Calculations on H2 adsorbed on a full inhibitor layer of N,N-dimethylaniline (bound by PhNMe2 → C8H10N* + ½ H2; 1.9 per nm²) on clean Ru(0001) surface (1.57 nm² supercell, gas pressure 10 Pa) with transition-state theory on r2SCAN+rVV10 (remark: this method missed its lab check on layers' densities and losses) yield a log10 of the fractional coverage of physisorbed or chemisorbed intact molecules in equilibrium with the gas at 250 °C, not counting reactions of -8.4.

With rev-vdW-DF2//r2SCAN+rVV10, we obtain for Mo(CO)6 adsorbed on a full inhibitor layer of benzaldehyde (bound by benzaldehyde → benzaldehyde*; 2.2 per nm²), less one molecule per cell, on clean TiN(100) surface (surface cell area 1.78 nm²) (remark: not checked against measurements; its electronic state is in doubt) a molecular adsorption energy, E(surface + molecule) − E(surface) − E(molecule) of -0.72 eV.

With r2SCAN+rVV10, we obtain for the reaction [C6H5O]* + Hf(NMe2)4 → NMe2* + [C6H5O]Hf(NMe2)3* (Hf(NMe2)4 = tetrakis(dimethylamido)hafnium) at a full inhibitor layer of phenol (bound by phenol → C6H5O* + ½ H2; 2.7 per nm²) on bare W(110) (1.48 nm² cell) (remark: not checked against measurements; an unconfirmed saddle) a transition-state energy referenced to the reactants at infinite separation of 0.28 eV and a transition-state energy relative to the adsorbed state of 1.31 eV.

With r2SCAN+rVV10, we obtain for the reaction O-H* + HfCl4 → O-HfCl3* + HCl at a full inhibitor layer of aniline (bound by aniline + OH* → C6H6N* + H2O; 4.6 per nm²), less one molecule per cell, on hydroxylated m-HfO$_2$(-111) (2.3 terminal OH/nm², 2.3 bridging OH/nm²) (surface cell area 1.31 nm²) (remark: not checked against measurements) a transition-state energy referenced to the reactants at infinite separation of 0.23 eV, a transition-state energy relative to the adsorbed state of 0.91 eV, a shift of the transition-state energy by the inhibitor, inhibited less uninhibited surface, each at its best site of 2.72 eV, a ΔE, separated reactants → adsorbed products of 0.17 eV and an overall energy change of reaction from isolated reactants to isolated products of -0.38 eV.

Calculations on bis(ethylcyclopentadienyl)ruthenium adsorbed on a full inhibitor layer of phenol (bound by phenol + OH* → C6H5O* + H2O; 4.1 per nm²) on amorphous SiO$_2$ with 4.1 OH/nm² (surface cell area 1.45 nm²) with optB88-vdW//r2SCAN+rVV10 (remark: not checked against measurements; one patch of a glass that a learned potential made; the slab has a lower form) yield a molecular adsorption energy, E(surface + molecule) − E(surface) − E(molecule) of -1.16 eV.

Calculations on tetrakis(dimethylamido)hafnium adsorbed on a full inhibitor layer of butanethiol (bound by BuSH → C4H9S* + ½ H2; 7.0 per nm²) on clean Rh(111) surface (surface cell area 0.99 nm²) with rev-vdW-DF2//r2SCAN+rVV10 (remark: not checked against measurements; its electronic state is in doubt; r2SCAN+rVV10's magnetism here may be an artefact) yield a molecular adsorption energy, E(surface + molecule) − E(surface) − E(molecule) of -0.43 eV.

With transition-state theory on optB88-vdW//r2SCAN+rVV10, we obtain for tetrakis(dimethylamido)hafnium adsorbed on a full inhibitor layer of butanoic acid (bound by nPrCOOH → C4H7O2* + ½ H2; 6.1 per nm²), less one molecule per cell, on bare Cu(111) (1.48 nm² cell) (remark: not checked against measurements; with estimated vibrations) a 150 °C rate constant for desorption as the intact molecule, as log10(k/s⁻¹) of 10.8 and a 250 °C rate constant for desorption as the intact molecule, as log10(k/s⁻¹) of 12.4.

Calculations on the reaction [C6H5N]H* + Ru(EtCp)2 → [C6H5N]Ru(EtCp)* + EtCpH (Ru(EtCp)2 = bis(ethylcyclopentadienyl)ruthenium) at a full inhibitor layer of aniline (bound by aniline + OH* → C6H6N* + H2O; 4.3 per nm²) on amorphous InGaZnO4 with 6.9 OH per nm² (1.16 nm² cell) with r2SCAN+rVV10 (remark: not checked against measurements; from a constrained structure, not a true saddle; its electronic state is in doubt; one patch of a glass that a learned potential made; the slab has a lower form) yield a transition-state energy referenced to the reactants at infinite separation of 5.69 eV and a transition-state energy relative to the adsorbed state of 6.46 eV.

Calculations on the reaction Ru(tmm)(CO)3 → Ru(tmm)(CO)2* + CO* (Ru(tmm)(CO)3 = tricarbonyl(trimethylenemethane)ruthenium) at a full inhibitor layer of butanethiol (bound by BuSH → C4H9S* + H*; 4.4 per nm²), less one molecule per cell, on adsorbate-free (010) face of NiSi (Miller indices referred to the Pnma cell with b shortest) (1.13 nm² supercell, gas pressure 10 Pa) with transition-state theory on optB88-vdW//r2SCAN+rVV10 (remark: not checked against measurements; the reference layer relaxed to a lower form; the slab has a lower form; with estimated vibrations) yield an Arrhenius activation energy for reaction from the adsorbed state (250 °C) of 2.16 eV, a log10 k$_{fwd}$ (k$_{fwd}$ in s⁻¹, adsorbed reactant) at 250 °C of -9.8, a log10 of the reverse rate constant in s⁻¹ at 250 °C of 0.3 and a log₁₀ of the forward reaction rate per surface site (s⁻¹) at 250 °C, back reaction ignored of -20.7.

With r2SCAN+rVV10, we obtain for the reaction MoCl5 → MoCl4* + Cl* at a full inhibitor layer of hexanethiol (bound by HexSH → C6H13S* + ½ H2; 5.9 per nm²) on clean Mo(110) surface (surface cell area 1.54 nm²) (remark: not checked against measurements; the inhibitors move aside, over an unknown barrier) a ΔE, separated reactants → adsorbed products of -1.16 eV.

Calculations on the reaction CoCp2 → C10H9Co* + H* (by C-H scission; CoCp2 = bis(cyclopentadienyl)cobalt) at a full inhibitor layer of butanethiol (bound by BuSH → C4H9S* + ½ H2; 6.1 per nm²) on clean Co(0001) surface (surface cell area 1.47 nm²) with optB88-vdW//r2SCAN+rVV10 (remark: not checked against measurements; a surface atom is drawn up, over an unknown barrier; from a constrained structure, not a true saddle; its electronic state is in doubt) yield a transition-state energy referenced to the reactants at infinite separation of 5.01 eV, a transition-state energy relative to the adsorbed state of 5.49 eV and a shift of the transition-state energy by the inhibitor, inhibited less uninhibited surface, each at its best site of 6.03 eV.

With transition-state theory on rev-vdW-DF2//r2SCAN+rVV10, we obtain for the reaction C5H4N* + H2O → pyridine + OH* at a full inhibitor layer of pyridine (bound by pyridine → C5H4N* + H*; 3.8 per nm²) on bare C54-phase TiSi$_2$(001) (1.57 nm² supercell, gas pressure 10 Pa) (remark: r2SCAN+rVV10 missed its lab check on layers' densities and losses; the slab has a lower form) an Arrhenius activation energy for reaction from the adsorbed state (250 °C) of 0.60 eV, a log10 k$_{fwd}$ (k$_{fwd}$ in s⁻¹, adsorbed reactant) at 250 °C of 7.6 and a log10 γ (γ = reaction probability per collision) at 250 °C of -5.8.

With rev-vdW-DF2//r2SCAN+rVV10, we obtain for the reaction O-H* + HfCl4 → O-HfCl3* + HCl at a full inhibitor layer of aniline (bound by aniline + OH* → C6H6N* + H2O; 3.3 per nm²), less one molecule per cell, on hydroxylated hexagonal La2O3(0001), with 10.0 OH per nm² (1.20 nm² cell) (remark: not checked against measurements; the slab has a lower form; the surface has many forms, and lower ones may exist) an overall energy change of reaction from isolated reactants to isolated products of -1.25 eV.

With rev-vdW-DF2//r2SCAN+rVV10, we obtain for the reaction C2H5O* + H2 → EtOH + H* at a full inhibitor layer of ethanol (bound by EtOH + OH* → C2H5O* + H2O; 3.4 per nm²) on amorphous WO$_3$ with 4.1 OH/nm² (model of the native oxide on W) (surface cell area 1.46 nm²) (remark: r2SCAN+rVV10 missed its lab check on layers' densities and losses; one patch of a glass that a learned potential made) a transition-state energy relative to the adsorbed state of 1.95 eV, a transition-state energy referenced to the reactants at infinite separation of 1.85 eV, a ΔE, separated reactants → adsorbed products of 1.03 eV, an overall energy change of reaction from isolated reactants to isolated products of 1.10 eV and an energy of desorption of the volatile product of 0.07 eV.

With HSE06-D3(BJ)//r2SCAN+rVV10, we obtain for the reaction Mo(PhEt)2 → Mo(PhEt)* + PhEt (Mo(PhEt)2 = bis(ethylbenzene)molybdenum) on amorphous Si$_2$N$_2$O surface terminated with 1.7 NH$_2$, 3.4 OH and 3.4 NH groups per nm² (surface cell area 1.18 nm²) (remark: r2SCAN+rVV10 missed its lab check on barriers; a lower path may exist; a spin crossing wasn't calculated; a structure isn't fully relaxed; crowded by its periodic images; its edge-sharing tetrahedra may be unusually reactive; one patch of a glass that a learned potential made; the products lie above the transition state; the saddle may be that of another motion; the slab has a lower form) a transition-state energy relative to the adsorbed state of 3.07 eV and a transition-state energy referenced to the reactants at infinite separation of 1.99 eV.

With r2SCAN+rVV10, we obtain for the reaction Ru(acac)2(CO)2 → Ru(acac)2(CO)* + CO (Ru(acac)2(CO)2 = bis(acetylacetonato)dicarbonylruthenium) on a-Si$_3$N$_4$ surface bearing 4.3 NH$_2$ groups and 4.3 NH groups per nm² (surface cell area 2.33 nm²) (remark: one patch of a glass that a learned potential made; the saddle may be that of another motion; the slab has a lower form) a Ru–N separation at the saddle point for the bond that forms of 3.88 Å, a Ru–C separation at the saddle point for the bond that breaks of 3.20 Å and a lower bound on the imaginary frequency of the transition state of 41 cm^-1.

Calculations on the reaction [C5H4N]* + Ru(tmm)(CO)3 → [C5H4N]Ru(tmm)(CO)2* + CO (Ru(tmm)(CO)3 = tricarbonyl(trimethylenemethane)ruthenium) at a full inhibitor layer of pyridine (bound by pyridine → C5H4N* + ½ H2; 4.2 per nm²) on clean Pt(111) surface (surface cell area 1.67 nm²) with rev-vdW-DF2//r2SCAN+rVV10 (remark: not checked against measurements; a structure isn't fully relaxed; other bonds change too; the top may be a constrained point on the way into the layer) yield a transition-state energy referenced to the reactants at infinite separation of 2.55 eV.

With r2SCAN+rVV10, we obtain for the reaction MoCl5 → MoCl4* + Cl* on non-crystalline Al$_2$O$_3$ with an areal fluorine density of 7.2 atoms nm⁻² (surface cell area 1.11 nm²) (remark: one patch of a glass that a learned potential made; the saddle may be that of another motion; the slab has a lower form) a Mo–F separation at the saddle point for the bond that forms of 2.11 Å, a Cl–Al separation at the saddle point for the bond that forms of 2.31 Å, a Mo–Cl separation at the saddle point for the bond that breaks of 3.90 Å and a lower bound on the imaginary frequency of the transition state of 24 cm^-1.

With transition-state theory on r2SCAN+rVV10, we obtain for H2 adsorbed on wurtzite CoO(0001) with 5.7 bridging OH per nm² (a model of cobalt's native oxide), carrying the product of Ru(dmbd)(CO)3 → Ru(dmbd)(CO)2* + CO (surface cell area 1.40 nm²) (remark: not checked against measurements) an activation energy for molecular desorption from the Arrhenius equation at 250 °C of 0.03 eV, a log10 of the pre-exponential factor for molecular desorption in s⁻¹ at 250 °C of 13.1, a 150 °C rate constant for desorption as the intact molecule, as log10(k/s⁻¹) of 12.8, a 250 °C rate constant for desorption as the intact molecule, as log10(k/s⁻¹) of 12.8, a 350 °C rate constant for desorption as the intact molecule, as log10(k/s⁻¹) of 12.9 and a 450 °C rate constant for desorption as the intact molecule, as log10(k/s⁻¹) of 12.9.

Calculations on the reaction MoCl5 → MoCl4* + Cl* at a full inhibitor layer of butanethiol (bound by BuSH → C4H9S* + ½ H2; 6.5 per nm²) on clean NiAl(110) surface (surface cell area 0.92 nm²) with rev-vdW-DF2//r2SCAN+rVV10 (remark: not checked against measurements; a higher saddle may lie on the way; a surface atom is drawn up, over an unknown barrier; an unconfirmed saddle; the adsorbed precursor is ionized, so this holds only at about one per cell; the inhibitors move aside, over an unknown barrier) yield a transition-state energy relative to the adsorbed state of 1.94 eV.

With rev-vdW-DF2//r2SCAN+rVV10, we obtain for H2 adsorbed on Si(100)-(2×1), with one H on each dimer atom, carrying the product of Si-H* + Ru(cymene)(chd) → Si-Ru(cymene)(chd·H)* (surface cell area 1.18 nm²) (remark: not checked against measurements; the precursor's own reaction is doubtful) a molecular adsorption energy, E(surface + molecule) − E(surface) − E(molecule) of -0.08 eV.

Calculations on the reaction Mo(CO)2(NO)* + H2 → MoH(CO)2(NO)* + H* (with that H on an atom that held the fragment) on hydroxylated monoclinic ZrO2(-111), with 4.5 bridging OH per nm², carrying the product of O-H* + Mo(MeCp)(CO)2(NO) → O-Mo(CO)2(NO)* + MeCpH (1.33 nm² cell) with r2SCAN+rVV10 (remark: the reference surface relaxed to a lower form) yield a H–O separation at the saddle point for the bond that forms of 1.46 Å, a Mo–H separation at the saddle point for the bond that forms of 2.09 Å, a H-H distance at the transition state, for a bond that the reaction breaks of 0.90 Å, a lower bound on the imaginary frequency of the transition state of 795 cm^-1 and a zero-point energy of the transition state less that of the separated reactants of 0.12 eV.

Calculations on the reaction Hf(NMe2)4 → C8H23HfN4* + H* (by C-H scission, on the surface's metal atoms; Hf(NMe2)4 = tetrakis(dimethylamido)hafnium) on bare cubic TaN(100), distorted (1.54 nm² cell) with r2SCAN+rVV10 (remark: not checked against measurements; a structure isn't fully relaxed; the ideal slab's distortion is peculiar to this cell) yield a reaction energy with the products still adsorbed and the surface annealed, referenced to the separated reactants of -4.74 eV.

Calculations on the reaction O-H* + MoOCl4 → O-MoOCl3* + HCl on OH/H-terminated Si$_{0.5}$Ge$_{0.5}$(100) (Si-OH and Ge-H on every dimer, alternating from side to side along the row) (1.22 nm² supercell, gas pressure 10 Pa) with transition-state theory on rev-vdW-DF2//r2SCAN+rVV10 (remark: this method missed its lab check on sticking probabilities; an electron probably moves on adsorption; one random arrangement of the alloy) yield a base-10 logarithm of the per-site net rate in s⁻¹ at 150 °C, assuming no competing reactions of 3.3, a base-10 logarithm of the per-site net rate in s⁻¹ at 250 °C, assuming no competing reactions of 4.1, a base-10 logarithm of the per-site net rate in s⁻¹ at 350 °C, assuming no competing reactions of 4.1 and a base-10 logarithm of the per-site net rate in s⁻¹ at 450 °C, assuming no competing reactions of 4.0.